Compound, Symmetry, Case, Theory, Remark, Bulk elastic modulus [GPa]
MnNiCu5, Cm, -, PET-OMat-S (machine-learned potential), not the ground state, 122
OsNi6Cu, "P4/mmm, tetragonal", -, GGA-PBEsol, -, 246
Mn3Co4Pb, "P4/mmm, tetragonal", -, SevenNet-l3i5 (machine-learned potential), doubtful: it relaxed to a cell whose proportions differ from the given one's by over 8%, 130
TaCo2B4, Immm, -, SevenNet-0 (machine-learned potential), -, 271
BaPbI, "R-3m, rhombohedral", -, vdW-DF-cx, -, 18
Al6W5Ru, "Immm, orthorhombic", -, PET-OMat-S (machine-learned potential), -, 180
Mg6S2Se3Te, "Pm, monoclinic", -, PET-MAD-S 1.6 (machine-learned potential), -, 48
Li2HgGeS2Se2, Fmm2, -, r²SCAN, -, 39
ordered ZrSe1.2Te0.8, "P-3m1, trigonal", -, rVV10, -, 32
Cu2Pd5, "C2/m, monoclinic", -, MACE-MPA-0 (machine-learned potential), -, 146
GaSCl, R3m, -, HSE06+D3, -, 24
ZnPbO3, R32, -, GGA-PBEsol, -, 145
PbCdSn2Se4, "P2/m, monoclinic", -, PET-OMAD-S (machine-learned potential), -, 55
TlAlW2O8, P-3m1, -, MACE-MPA-0 (machine-learned potential), -, 35
Y2CoPt, "P4/mmm, tetragonal", -, r²SCAN, -, 96
Li4FeP2, Immm, -, DFT-LDA, -, 18
Zn2CrAl3O8, "R-3m, rhombohedral", -, rigid-ion Morse (force field), -, 218
Hf3Ru2Ni, "I4/mmm, tetragonal", I4/mmm order with 67% unlike pairs, GGA-PBEsol, -, 194
Sc2FeAl4Si2, I4/mmm, -, SevenNet-l3i5 (machine-learned potential), -, 101
CrAl, "Pm-3m, cubic", -, r²SCAN, -, 108
Sc3AuGa3Ge2, "P-62m, hexagonal", -, GGA-PBEsol, -, 95
SrCaMgH6, "P3m1, trigonal", -, r²SCAN, -, 50
CaEu2Al6Ge6, "P-31m, trigonal", -, PET-OMat-S (machine-learned potential), -, 55
PNi2GaO6, "R3, rhombohedral", -, r²SCAN, -, 210